{"compound": "BeHgGeSe4", "space_group": "I-4", "method": "DFT (PBEsol)", "theoretical widest gap near the Fermi level [eV]": 0.817, "theoretical gap between filled and empty levels [eV]": 0.817}
{"compound": "Tl₂WBr₆ (thallium tungsten bromide)", "space_group": "I4/m", "system": "(101) facet, 5.9-Å-thick slab", "method": "BEEF-vdW", "remark": "doubtful: it includes the strain energy of another functional's geometry", "surface energy [J/m2]": 0.11}
{"compound": "intermetallic TiRuRhZn (110) surface", "space_group": "F4̄3m", "system": "4.3-Å-thick slab", "method": "DFT (r2SCAN)", "mean distance to the nearest neighbour [Å]": 2.449, "distance between the film's outermost nuclei [Å]": 2.485, "shortest distance between two atoms [Å]": 2.383}
{"compound": "La₃RhSe₂ (lanthanum rhodium selenide)", "system": "(001)-oriented film, ~9 Å thick, indexed on the ordered crystal's axes", "method": "hybrid DFT (HSE06)", "theoretical band gap [eV]": 0.00}
{"compound": "Pb₃SnSe₃Te", "space_group": "Amm2", "system": "neutral Te_Se (next to 5 Pb and 1 Sn), 32-atom simulation cell, with respect to the elemental phases", "method": "MS0", "remark": "doubtful: it includes the strain energy of another functional's geometry", "formation energy [eV]": 0.20}
{"compound": "intermetallic VMo₂", "space_group": "C2/m", "method": "DFT (r2SCAN)", "density of states within about 0.2 eV of the Fermi level [states/eV per atom]": 0.528}
{"compound": "K₄Li₃AgTi₂S₈", "space_group": "P1", "method": "hybrid DFT (HSE06)", "onset of strong absorption (10 per μm) [eV]": 3.181, "reflectance at 589 nm [%]": 14.77, "refractive index at 589 nm": 2.248, "extinction coefficient at 589 nm": 0.029, "refractive index at 193 nm": 1.823, "extinction coefficient at 193 nm": 1.060}
{"compound": "Zr4CoNi3Bi4", "space_group": "P-43m", "method": "DFT (PBEsol)", "transverse speed of sound in a polycrystal [km/s]": 2.349, "elastic Debye temperature [K]": 289.4}
{"compound": "MgZn₂Se₃ (magnesium zinc selenide)", "space_group": "I4̄m2", "system": "(100) facet, 4.0-Å-thick slab", "method": "r2SCAN+D3(BJ)", "electron affinity [eV]": 3.18}
{"compound": "Nb₂CN (110) surface", "space_group": "Cmc2₁", "system": "4.1-Å-thick slab", "method": "HSE12s", "work function [eV]": 2.65}
{"compound": "intermetallic Ba₂Sr₃Ga₅Sn", "space_group": "P6̄m2", "system": "neutral Baᵢ, 33-atom simulation cell, with respect to the elemental phases", "method": "DFT (PBEsol)", "formation energy [eV]": 2.98}
{"compound": "ordered Ge₀.₆₈₇₅Si₀.₃₁₂₅", "space_group": "P1", "system": "C_Ge (site 1 of 11), substitution level 1/44", "method": "hybrid DFT (HSE06)", "remark": "doubtful: the cell isn't fully relaxed", "theoretical widest gap near the Fermi level [eV]": 0.959, "theoretical gap between filled and empty levels [eV]": 0.959}
{"compound": "Ca₃WN₃ (calcium tungsten nitride)", "space_group": "P6₃/m", "system": "(0001) facet, 7.5-Å-thick slab", "method": "N12", "theoretical band gap [eV]": 0.00}
{"compound": "Si₂C", "space_group": "I4₁/amd", "method": "hybrid DFT (HSE06)", "density of states within about 0.4 eV of the Fermi level [states/eV per atom]": 0.091}
{"compound": "intermetallic Y₅Cu₄Ga", "space_group": "P4/mmm", "system": "Ge_Ga, substitution level 1/4", "method": "MACE-MPA-0 (machine-learned potential)", "substitution energy [eV]": -0.18}
{"compound": "PtTe", "space_group": "P42/mmc", "system": "(101) surface, 10.2 Å film", "method": "optB88-vdW", "work function [eV]": 5.10}